Calculated properties

Q: What does DFT-r2SCAN give for a neutral native tellurium interstitial in Cd2 Se3 Te1 Zn2 in Pm, monoclinic (32-atom host supercell)?
A: The maximum host-atom displacement is 1.418 Å.

Q: What does DFT-r2SCAN give for neutral iridium on the lanthanum site (site 3 of 3) in Ir3 La7 in P6$_{3}$mc, hexagonal (40-atom host supercell)?
A: The maximum host-atom displacement is 0.470 Å.

Task: estimate the DFT-r2SCAN result for a neutral native oxygen interstitial in Al1 In1 Mg1 O4 in Cm, monoclinic (28-atom host supercell).
Answer: maximum host-atom displacement 0.960 Å

Q: What does DFT-r2SCAN give for the neutral hydrogen interstitial in Lu1 O8 Ta2 Y1 in C2, monoclinic (24-atom host supercell)?
A: The maximum host-atom displacement is 0.313 Å.

Task: estimate the DFT-r2SCAN result for the neutral oxygen interstitial in Co1 Ge1 La1 N1 in P4/nmm, tetragonal (32-atom host supercell).
Answer: maximum host-atom displacement 0.380 Å

Q: What does DFT-r2SCAN give for a neutral Fe vacancy (site 6 of 6) in Fe14ZnGe in Cmmm (32-atom cell)?
A: The maximum host-atom displacement is 0.215 Å.

Q: What does DFT-r2SCAN give for a neutral H interstitial in K2SiAs2 in Ibam (30-atom cell)?
A: The maximum host-atom displacement is 0.181 Å.

Task: estimate the DFT-r2SCAN result for a neutral Pd vacancy (site 3 of 3) in Pd7B3 in P63mc (40-atom cell).
Answer: maximum host-atom displacement 0.145 Å

Q: What does DFT-r2SCAN give for a neutral oxygen monovacancy in cadmium gallate in P$\bar{4}$2m, tetragonal (28-atom host supercell)?
A: The maximum host-atom displacement is 0.305 Å.

Q: What does DFT-r2SCAN give for the neutral oxygen interstitial in As2 B5 P1 Sb2 in Imm2, orthorhombic (50-atom host supercell)?
A: The maximum host-atom displacement is 0.431 Å.

Q: What does DFT-r2SCAN give for a neutral V interstitial in VCoSi in R-3m (24-atom cell)?
A: The maximum host-atom displacement is 0.137 Å.

Task: estimate the DFT-r2SCAN result for a neutral native scandium interstitial in In1 N6 Sc3 Y2 in Pmm2, orthorhombic (24-atom host supercell).
Answer: maximum host-atom displacement 0.764 Å

Q: What does DFT-r2SCAN give for a neutral In interstitial in LaAu3In4 in P4/mmm (32-atom cell)?
A: The maximum host-atom displacement is 2.684 Å.

Q: What does DFT-r2SCAN give for a neutral silicon monovacancy (6-fold site) in Sc3 Si5 in P1, triclinic (32-atom host supercell)?
A: The maximum host-atom displacement is 0.184 Å.

Q: What does DFT-r2SCAN give for the neutral boron interstitial in Co1 Ni7 in P$\bar{6}$m2, hexagonal (24-atom host supercell)?
A: The maximum host-atom displacement is 0.160 Å.

Q: What does DFT-PBEsol give for a neutral native hafnium interstitial in Hf1 O8 Zr3 in Pmm2, orthorhombic (24-atom host supercell)?
A: The maximum host-atom displacement is 0.287 Å.

Q: What does DFT-r2SCAN give for a neutral native platinum interstitial in Ba1 Ir1 O6 Pt1 in P312, trigonal (27-atom host supercell)?
A: The maximum host-atom displacement is 0.326 Å.

Task: estimate the DFT-r2SCAN result for a neutral native gallium interstitial in Ba1 Ga1 Zn1 in P$\bar{6}$m2, hexagonal (24-atom host supercell).
Answer: maximum host-atom displacement 1.762 Å

Task: estimate the DFT-r2SCAN result for a neutral O interstitial in Cu6BiO8 in Fm-3m (30-atom cell).
Answer: maximum host-atom displacement 0.540 Å

Q: What does DFT-r2SCAN give for a neutral zinc monovacancy in O1 Rb2 S2 Zn2 in C2/m, monoclinic (28-atom host supercell)?
A: The maximum host-atom displacement is 0.288 Å.

Task: estimate the DFT-r2SCAN result for the neutral hydrogen interstitial in Ga1 Hf3 N1 in Cmcm, orthorhombic (30-atom host supercell).
Answer: maximum host-atom displacement 0.044 Å

Q: What does DFT-r2SCAN give for a neutral B interstitial in LaPd3S4 in Pm-3n (32-atom cell)?
A: The maximum host-atom displacement is 0.897 Å.

Q: What does r2SCAN+rVV10 give for the neutral helium interstitial in Bi2 Pb2 Po2 S3 in P$\bar{3}$m1, trigonal (36-atom host supercell)?
A: The maximum host-atom displacement is 0.126 Å.

Task: estimate the DFT-r2SCAN result for neutral yttrium on the indium site in In1 Pd4 Sc2 Y1 in R$\bar{3}$m, rhombohedral (32-atom host supercell).
Answer: maximum host-atom displacement 0.080 Å

Task: estimate the DFT-r2SCAN result for the neutral hydrogen interstitial in Al5 As1 Sb4 in I$\bar{4}$, tetragonal (40-atom host supercell).
Answer: maximum host-atom displacement 0.608 Å

Task: estimate the DFT-HSE06 result for the neutral hydrogen interstitial in Ca1 F6 Ga1 In1 in P312, trigonal (27-atom host supercell).
Answer: maximum host-atom displacement 2.030 Å

Task: estimate the DFT-r2SCAN result for the neutral hydrogen interstitial in Al1 Ba1 O6 Ti2 in Cm, monoclinic (30-atom host supercell).
Answer: maximum host-atom displacement 0.207 Å

Q: What does DFT-r2SCAN give for a neutral Ag interstitial in AgSnBi in R-3m (24-atom cell)?
A: The maximum host-atom displacement is 2.183 Å.

Q: What does DFT-r2SCAN give for a neutral C interstitial in ZrPtIn5 in P4/mmm (28-atom cell)?
A: The maximum host-atom displacement is 0.404 Å.

Task: estimate the DFT-r2SCAN result for a neutral C interstitial in Mg3HfPd4 in I4/mmm (32-atom cell).
Answer: maximum host-atom displacement 0.330 Å

Q: What does DFT-r2SCAN give for the neutral hydrogen interstitial in Pd1 Pt2 Ti2 in P4/mbm, tetragonal (30-atom host supercell)?
A: The maximum host-atom displacement is 0.131 Å.

Q: What does DFT-HSE06 give for a neutral Mg interstitial in RbMgCl3 in Pm-3m (40-atom cell)?
A: The maximum host-atom displacement is 1.070 Å.